Compound & Functional & Remark & Result \\
\hline
crystal of SnS with sodium doping of 10^19.65 per cm³, thermally annealed at 250 °C following 550 °C growth at anion share 1 under hydrogen at 10^−2 bar & HSE (33% exact exchange) defect energies in mass action & hydrogen from H2 or its compound with the anion, whichever gives it the lower chemical potential & base-10 logarithm of the hole concentration per cm³ 19.68; log10 of the compensating charge concentration in cm⁻³ 15.53; supersaturation of the dopant -0.0894 eV \\
GaP with 10% AlP, doped with 10^19 cm⁻³ Be, grown at 1000 °C with anion share 0.4 & HSE (33% exact exchange) defect energies in mass action & - & base-10 logarithm of the hole concentration per cm³ 18.96; log10 of the compensating charge concentration in cm⁻³ 17.55 \\
Al-doped 4H-SiC (N_Al = 10^18.34 cm⁻³, T_growth = 1500 °C, anion share = 1) & HSE06 defect energies in mass action & - & base-10 logarithm of the hole concentration per cm³ 17.29; log10 of the compensating charge concentration in cm⁻³ 12.67; supersaturation of the dopant -0.628 eV \\
Na-doped SnSe (10^19.75 cm⁻³) grown at 700 °C with an anion share of 1 & VASP (PBEsol) & - & base-10 logarithm of the hole concentration per cm³ 20.50; log10 of the compensating charge concentration in cm⁻³ 15.73; log10 of the solubility limit in cm⁻³ 20.87; supersaturation of the dopant -0.381 eV \\